Computed values

At the PBE0-D3(BJ) level, the gas-phase reaction Al(CH3)3 → Al(CH3)2 + CH3 (remark: not checked against measurements) shows a reaction enthalpy at 298 K of 332.1 kJ mol⁻¹ and a ΔrS(298 K, 1 bar) of 144 J/(mol K).